Task: estimate the DFT-HSE06 result for interstitial In near the interface of amorphous SiO$_2$ on amorphous InGaZnO$_4$ (model 2) (distance to interface 1 = 0.6 Å, in a-SiO$_2$, CN(O) = 6 at q = +3, CN(O) = 6 at q = +1) (remark: one site in one model; one charge is only metastable; includes a wider rearrangement of the stack; not converged with the cell's size; this method missed its lab check).
Answer: (+3/+2) charge transition level above the a-InGaZnO$_4$ VBM 3.03 eV, E$_{CBM}$(a-InGaZnO$_4$) − ε(+3/+2) -0.41 eV, (+3/+2) charge transition level above the a-SiO$_2$ VBM 4.47 eV and E$_{CBM}$(a-SiO$_2$) − ε(+3/+2) 3.00 eV

Q: What does DFT-r2SCAN give for N_O + F near the interface of amorphous Al$_2$O$_3$ on amorphous InGaZnO$_4$ (depth in a-InGaZnO$_4$ = 2.5 Å, relative to interface 1) (remark: one site in one model; one charge is only metastable; the glass itself may hold the carrier; includes a wider rearrangement of the stack; the same calculation in HSE06 missed its lab check)?
A: The (+3/+2) charge transition level above the a-InGaZnO$_4$ VBM is 1.99 eV.

Task: estimate the TASK result for C substituting for O near the a-HfO$_2$/a-InGaZnO$_4$ interface (depth in a-InGaZnO$_4$ = 6.7 Å, relative to interface 1) (remark: one site in one model; the glass itself may hold the carrier; includes a wider rearrangement of the stack; an unsure charge correction; the same calculation in HSE06 missed its lab check).
Answer: (+6/+2) charge transition level above the a-InGaZnO$_4$ VBM 2.13 eV